DFT results

epsilon-dititanium nitride(001) surface (#136), 7.5 Å film by revPBE -> density of states N(E) averaged over approximately EF ± 0.2 eV 0.935 states/eV per atom
AgCu₂Sn(001) surface (#63), 8.8 Å film by PBEsol -> density of states N(E) averaged over approximately EF ± 0.2 eV 0.303 states/eV per atom
B2 VMn(110) surface, 6.1 Å film by PBEsol (remark: doubtful) -> density of states N(E) averaged over approximately EF ± 0.2 eV 1.237 states/eV per atom
MgFeB₄ (#191) by LDA -> density of states N(E) averaged over approximately EF ± 0.2 eV 0.389 states/eV per atom, spin polarisation of the electronic states near the Fermi level 1.04 %, maximum atom-resolved spin moment 2.266 μ_B
Pd (palladium) (#225), (001) surface, 3.9 Å film by PBE -> density of states N(E) averaged over approximately EF ± 0.2 eV 2.073 states/eV per atom
Fe₂Si (diiron silicide) (#139), (001) surface, 4.4 Å film by LDA -> density of states N(E) averaged over approximately EF ± 0.2 eV 1.156 states/eV per atom, spin polarisation of the electronic states near the Fermi level -50.79 %, maximum atom-resolved spin moment 2.037 μ_B
ZrTiN₂ (#123) by PBE -> density of states N(E) averaged over approximately EF ± 0.2 eV 0.408 states/eV per atom, mean Fermi speed 7.420 10⁵ m/s
CoNiSnSi(110) surface (#99), 6.8 Å film by PBE -> density of states N(E) averaged over approximately EF ± 0.2 eV 0.769 states/eV per atom